First-principles data

According to r2SCAN, La3Tl5 (Cmcm) has a compression modulus of 53 GPa.
At the r2SCAN+U+rVV10 level, monoclinic MgV$_{2}$I$_{6}$ (C2/m, #12) shows a theoretical direct gap E$_{g}$^dir of 2.79 eV and a theoretical band gap including spin-orbit coupling of 2.76 eV.
At the r2SCAN level, cubic V$_{3}$Zn$_{3}$N (Fd-3m, #227) shows a ratio of absorption cross-section to particle volume for a small sphere suspended in water at wavelengths of 400 to 700 nm of 12 μm²/μm³ and a ratio of absorption cross-section to particle volume for a small sphere suspended in water at wavelengths of 700 to 1350 nm of 4.8 μm²/μm³.
At the r2SCAN level, tetragonal Sr$_{2}$CrPt$_{4}$Ga$_{3}$ (P-4m2, #115) shows a mean Bader effective charge Q$_{B}$ of Sr of 1.41 e, a mean Bader effective charge Q$_{B}$ of Cr of 0.81 e, a mean Bader effective charge Q$_{B}$ of Pt of -1.23 e and a mean Bader effective charge Q$_{B}$ of Ga of 0.43 e.
According to r2SCAN, triclinic Cu$_{4}$Au$_{3}$Al$_{2}$ (P-1, #2) has a ΔE$_{f}$ of -0.20 eV/atom.
According to r2SCAN, monoclinic Na$_{2}$MnPuSe$_{4}$ (P2/m, #10) has a cell volume per atom of 24.3 A^3/atom.
At the r2SCAN level, monoclinic Th$_{2}$(BO$_{4}$)(PO$_{4}$) (P2$_{1}$/c, #14) shows a mean Bader effective charge Q$_{B}$ of Th of 2.90 e, a mean Bader effective charge Q$_{B}$ of B of 2.43 e, a mean Bader effective charge Q$_{B}$ of P of 3.88 e and a mean Bader effective charge Q$_{B}$ of O of -1.51 e.
According to r2SCAN, U3ZnK4N8 (R-3m) has an electron density-of-states effective mass of 2.3 m₀, a conduction band effective density of states N$_{c}$ at 300 K of 8.5e+19 per cm³, a splitting between the lowest and second-lowest conduction bands of 0.32 eV, a m$_{h}$ of 1.7 m₀, a m*$_{DOS}$,h of 4.5 m₀ and an effective DOS N$_{v}$ (T = 300 K) of 2.4e+20 per cm³.